Simulation summary

formula & system & theory & remark & shortest distance from the molecule's Ga to an inhibitor's H [Å] & height of the precursor's Ga above the undisturbed layer's top heavy atom [Å] & net Bader charge of the adsorbed molecule [e] \\
\hline
bare TiN(100) & trimethylgallium adsorbed on a full inhibitor layer of butanethiol (bound by BuSH → C4H9S* + ½ H2; 5.6 per nm²), less one molecule per cell,, 1.78 nm² cell & r2SCAN+rVV10 & the reference layer relaxed to a lower form & 2.71 & 1.7 & 0.00 \\